According to DFT (r2SCAN), tetragonal YSb2O4Br (space group P4/mmm) has a computed band gap of 1.1 eV.
At the DFT-PBEsol level, a (11-20)-oriented CuPt-ordered InAs0.5Sb0.5 surface (t_film = 4.5 Å) shows an electron affinity of 3.7 eV.
According to DFT (r2SCAN), the point defect v_Zr^{0} in tetragonal ordered Hf0.5Zr0.5O2 (space group P-42_1m) (simulation box of 24 atoms) has a net spin moment of the cell of 2 μB and a largest spin moment on one atom of 0.630 μB.
According to PET-OMat-S (machine-learned potential), the (010) face of hydrophilite (calcium chloride) (t_film = 6.5 Å) has a surface energy of 0.2 J/m2.
At the DFT-PBE level, tetragonal NiCoFe2 (space group P4/mmm) shows a volume of 12 Å³/atom.
At the PW91 level, a (010)-oriented orthorhombic disilicon dinitride oxide surface (space group Cmc2_1) (t_film = 8.3 Å) (remark: doubtful: it includes the strain energy of another functional's geometry) shows a surface energy of 2.2 J/m2.
According to HSE03, a (100)-cut slab of zirconium dioxide (≈9-Å-thick layer) has an electron affinity of 1.8 eV.
According to PBEsol+D3(BJ), tetragonal ordered AlAs0.5P0.5 (space group P-4m2) has a highest zone-centre vibration of the computed cell of 427.9 cm⁻¹ and an energy of mixing from AlP and AlAs in the F-43m structure of 6.256 meV/atom.
At the GFN1-xTB (tight binding) level, the point defect Si_i^{0} in trigonal Ge2SiC (space group P3m1) (simulation box of 36 atoms) shows a density of states within about 0.4 eV of the Fermi level of 0.294 states/eV per atom.
At the DFT-PBEsol level, trigonal WHfC (space group P3m1) shows a volume of 14 Å³/atom.
According to DFT-PBE, the point defect B_i^{0} in L10 iron platinum (space group P4/mmm) (+1.6% biaxial (001) strain, 32-atom supercell, Fe-rich conditions) has a defect formation energy of 0.6 eV.
According to revPBE, the point defect Pd_Ag (site 1 of 4) in monoclinic BiAg2O3 (space group Pc) (1/8 substitution) (remark: doubtful: it includes the strain energy of another functional's geometry) has a substitution energy of -1.2 eV.
According to DFT (LDA), a (010)-oriented orthorhombic CsNC surface (space group Amm2) (t_film = 17.2 Å) has an ionization energy of 5.9 eV.
According to rev-vdW-DF2, a (001)-oriented tetragonal Ti4ZnAs4Se surface (space group I4/mmm) (t_film = 7.6 Å) (remark: doubtful: it includes the strain energy of another functional's geometry) has a surface energy of 0.7 J/m2.
According to DFT-PBE, In6As5P (space group Cm) has a bulk modulus of 50 GPa.
According to DFT-PBEsol, the (010) surface of WMo4 (space group Fmmm) (4.4 Å film) has a density of states within about 0.2 eV of the Fermi level of 0.991 states/eV per atom.
According to hybrid DFT (HSE06), a (110)-oriented monoclinic sodium hydrogen sulfide surface (space group P2_1/m) (t_film = 8.7 Å) has an ionization energy of 5.7 eV.
At the DFT-PBEsol level, CdZnSn2O6 (space group R3) shows a lattice constant a of 5.415 Å and a lattice constant c of 14.41 Å.
At the DFT (LDA) level, a sheet of MoSeTe (space group C2/m) (1 layer) shows an energy of formation of -0.4 eV/atom.
At the PET-OMat-S (machine-learned potential) level, L1₀-ordered AuAg shows an energy of formation of -0.1 eV/atom. Experimentally, Ag0.5Au0.5 (alloy, Fm-3m) has a formation enthalpy of -0.95 kcal/mol (solid solution).
According to DFT-PBEsol, the point defect v_Ge^{0} in monoclinic GeSi2O6 (space group C2) (simulation box of 36 atoms) has a net spin moment of the cell of 4 μB.
At the revPBE+D3(BJ) level, a two-dimensional (2D) nanosheet of rhombohedral GaInSeTe (space group R3m) (2L) (remark: doubtful) shows an electron affinity of 3.6 eV.
According to WC, orthorhombic MoWCSi (space group Pmm2) (+0.5% biaxial strain in the (100) plane, indexed on the ordered cell) has a density of states within about 0.4 eV of the Fermi level of 0.488 states/eV per atom.
At the DFT-PBE level, cubic CrTi3N4 (space group Pm-3m) (remark: doubtful: it includes the strain energy of another functional's geometry) shows an energy of formation of -1.6 eV/atom.
According to DFT-PBEsol, the (0001) surface of Cu2HfP2 (space group P-3m1) (12.1 Å film) has a work function of 4.6 eV.
At the DFT-PBE level, monoclinic LiPSe2 (space group Cc) (remark: doubtful) shows a mean electronic relative permittivity of 9.019 and a long-wavelength refractive index (mean over directions) of 3.003.
At the DFT-PBEsol level, La3Pt3Bi4 (space group I-43d) shows a density of states within about 0.4 eV of the Fermi level of 0.774 states/eV per atom.
According to DFT-PBEsol, the point defect Cl_S in a sheet of tin disulfide (1/24 substitution) has a work function of 5.3 eV.
At the PET-MAD-S 1.6 (machine-learned potential) level, zinc-blende InSb (space group F-43m) shows a highest zone-centre vibration of the computed cell of 175.2 cm⁻¹.
According to DFT-PBEsol, a (11-20)-oriented trigonal Zn2HgTe3 surface (space group P3m1) (t_film = 6.6 Å) has a surface energy of 0.3 J/m2.
At the DFT (LDA) level, a (11-20)-oriented hexagonal Hg2La surface (space group P6/mmm) (t_film = 5.0 Å) shows a density of states within about 0.2 eV of the Fermi level of 1.295 states/eV per atom.
At the DFT-PBEsol level, a (010)-oriented orthorhombic barium chloride surface (t_film = 9.3 Å) shows a surface energy of 0.3 J/m2.